- B2PSb [R3m]: DFT-r2SCAN computed smallest direct gap 1.195 eV
- Ag4TeSe5 [I4/m]: DFT-PBEsol lowest optical phonon at the zone centre (negative if imaginary) 53.59 cm⁻¹
- Ti3Co2Ni3 [P-62m]: DFT-PBEsol volume 12 Å³/atom
- Ti2SSe3 [Pm], +1.5% uniaxial strain parallel to [100]: r2SCAN+D3(BJ) density of states within about 0.2 eV of the Fermi level 0.185 states/eV per atom, energy relative to the unstrained cell 0.572 meV/atom, uniaxial stress, positive in tension 0.557 GPa